Calculated properties

Calculations on the reaction Mo(acac)* + O* → Mo(CH3C(O)CHC(CH2)O)* + OH* on Mo(111) (acac: acetylacetonate) with rev-vdW-DF2 (remark: this method missed its lab check) yield a reaction barrier referenced to the separately adsorbed reactants of 0.83 eV.
With rev-vdW-DF2, we obtain for the surface reaction CH3C(CH)CHC(CH2)CH3* + O* ⟶ CH3C(C)CHC(CH2)CH3* + OH* on the Ru(0001) slab (remark: this method missed its lab check) a reaction barrier referenced to the separately adsorbed reactants of 1.40 eV.